formula  space group  functional  result
BaRhAl2  R-3m  PET-OMat-S (machine-learned potential)  polycrystalline shear modulus in the Voigt-Reuss-Hill approximation 28.08 GPa; isotropic Young's modulus in the Voigt–Reuss–Hill (VRH) scheme 72.66 GPa; elastic stiffness c11 135.7 GPa; elastic stiffness c12 53.00 GPa; elastic stiffness c13 19.32 GPa; elastic stiffness c33 93.29 GPa
CsKAsF6  P3m1, No. 156  HSE  calculated electronic band gap 0.0 eV